Q: What does r²SCAN+rVV10 give for La₆PtSe₂S₃ (C2/m)?
A: The interband contribution to ε2 at 3 eV is 3.3 and the interband contribution to ε2 at 5 eV is 6.5.

Q: What does r2SCAN give for the Y-Au-Ga compound Y₂AuGa (P4/mmm)?
A: The interband contribution to ε2 at 0.5 eV is 25, the interband contribution to ε2 at 0.75 eV is 27, the interband contribution to ε2 at 1 eV is 22, the interband contribution to ε2 at 1.25 eV is 28, the interband contribution to ε2 at 1.5 eV is 32 and the interband contribution to ε2 at 2 eV is 20.

Q: What does r2SCAN give for the La-Pt-Au compound La₂PtAu₂ (C2/m)?
A: The interband contribution to ε2 at 0.5 eV is 75, the interband contribution to ε2 at 0.75 eV is 49, the interband contribution to ε2 at 1 eV is 32, the interband contribution to ε2 at 1.25 eV is 24, the interband contribution to ε2 at 1.5 eV is 17 and the interband contribution to ε2 at 2 eV is 11.

Task: estimate the r2SCAN result for cesium rubidium gold hydride (Cs₄RbAu₂H) (C2/m).
Answer: interband contribution to ε2 at 0.5 eV 8.2, interband contribution to ε2 at 0.75 eV 7.4, interband contribution to ε2 at 1 eV 5.3, interband contribution to ε2 at 1.25 eV 4.1, interband contribution to ε2 at 1.5 eV 3.4 and interband contribution to ε2 at 2 eV 1.6

Q: What does r2SCAN give for titanium gold carbide (Ti₃AuC) (P2₁/m)?
A: The interband contribution to ε2 at 0.5 eV is 59, the interband contribution to ε2 at 0.75 eV is 44, the interband contribution to ε2 at 1 eV is 42, the interband contribution to ε2 at 1.25 eV is 34, the interband contribution to ε2 at 1.5 eV is 26 and the interband contribution to ε2 at 2 eV is 21.

Q: What does r2SCAN give for the Y-Rh-Ag compound YRhAg₂ (I4/mmm)?
A: The interband contribution to ε2 at 0.5 eV is 11, the interband contribution to ε2 at 0.75 eV is 19, the interband contribution to ε2 at 1 eV is 18, the interband contribution to ε2 at 1.25 eV is 17, the interband contribution to ε2 at 1.5 eV is 18 and the interband contribution to ε2 at 2 eV is 22.

Q: What does r2SCAN give for Sr2PtGa3 (P-6m2)?
A: The interband contribution to ε2 at 0.5 eV is 16, the interband contribution to ε2 at 0.75 eV is 17, the interband contribution to ε2 at 1 eV is 14, the interband contribution to ε2 at 1.25 eV is 15, the interband contribution to ε2 at 1.5 eV is 8.1 and the interband contribution to ε2 at 2 eV is 16.

Q: What does r²SCAN+rVV10 give for Hg₃Te₂Se (Imm2)?
A: The interband contribution to ε2 at 3 eV is 7.2 and the interband contribution to ε2 at 5 eV is 7.3.

Task: estimate the r2SCAN result for the Sr-Pt-Zn compound Sr₂Pt₃Zn₆ (P6̄2m).
Answer: interband contribution to ε2 at 0.5 eV 80, interband contribution to ε2 at 0.75 eV 48, interband contribution to ε2 at 1 eV 26, interband contribution to ε2 at 1.25 eV 29, interband contribution to ε2 at 1.5 eV 27 and interband contribution to ε2 at 2 eV 14

Task: estimate the r2SCAN result for AcNiSi3 (I4mm).
Answer: interband contribution to ε2 at 3 eV 20 and interband contribution to ε2 at 5 eV 11

Q: What does r2SCAN give for the Nb-V-Ni-Ir compound NbVNiIr (Pmmm)?
A: The interband contribution to ε2 at 3 eV is 23 and the interband contribution to ε2 at 5 eV is 11.

Task: estimate the r2SCAN result for manganese aluminum silicide (Mn₆AlSi) (P4/mmm).
Answer: interband contribution to ε2 at 3 eV 17 and interband contribution to ε2 at 5 eV 9.3

Q: What does r2SCAN give for the Lu-Fe-Al compound LuFe₄Al₈ (I4/mmm)?
A: The interband contribution to ε2 at 0.5 eV is 57, the interband contribution to ε2 at 0.75 eV is 37, the interband contribution to ε2 at 1 eV is 31, the interband contribution to ε2 at 1.25 eV is 30, the interband contribution to ε2 at 1.5 eV is 21 and the interband contribution to ε2 at 2 eV is 17.

Q: What does r2SCAN give for titanium nickel silicide (Ti₂Ni₉Si) (P4/mmm)?
A: The interband contribution to ε2 at 0.5 eV is 20, the interband contribution to ε2 at 0.75 eV is 38, the interband contribution to ε2 at 1 eV is 53, the interband contribution to ε2 at 1.25 eV is 52, the interband contribution to ε2 at 1.5 eV is 56 and the interband contribution to ε2 at 2 eV is 33.

Q: What does r²SCAN+rVV10 give for Cs3Au2Br7 (I4/mmm)?
A: The interband contribution to ε2 at 3 eV is 2.0 and the interband contribution to ε2 at 5 eV is 1.7.

Q: What does r2SCAN give for copper magnesium tin selenide (P4̄2m)?
A: The interband contribution to ε2 at 0.5 eV is 4.3, the interband contribution to ε2 at 0.75 eV is 4.4, the interband contribution to ε2 at 1 eV is 4.9, the interband contribution to ε2 at 1.25 eV is 6.6, the interband contribution to ε2 at 1.5 eV is 5.7 and the interband contribution to ε2 at 2 eV is 3.7.